DFT results

Q: What does PBE+D3(BJ) give for monoclinic BiSbN2F2 in #15 (remark: doubtful)?
A: The hole conductivity effective mass (directional harmonic mean) is 0.773 m_e.

Task: estimate the r2SCAN+rVV10 result for a bcc strontium(001) slab (16.3 Å slab) (remark: doubtful).
Answer: N(E) within ~0.2 eV of E_F 1.685 states/eV per atom

Task: estimate the SevenNet-0+D3(BJ) (machine-learned potential) result for a neutral Ga-site vacancy (VGa) in tetragonal InGaAl2N4 in #111 (32-atom supercell, elemental reference states).
Answer: formation enthalpy 7.46 eV

Q: What does SevenNet-0+D3(BJ) (machine-learned potential) give for a trigonal Ga2AlN3(11-20) slab in #156 (6.3 Å slab)?
A: The surface energy σ is 2.20 J m⁻².